1. amorphous InGaZnO4 cooled from the melt at 270 K/ps, O atom (bonded to 2 In and 1 Zn at 1.90 to 2.13 Å), undefected host, quenched structure no. 4: r2SCAN with semicore states (remark: such values missed their lab check; a learned potential made the glass) NQCC C_Q for ¹⁷O 4.21 MHz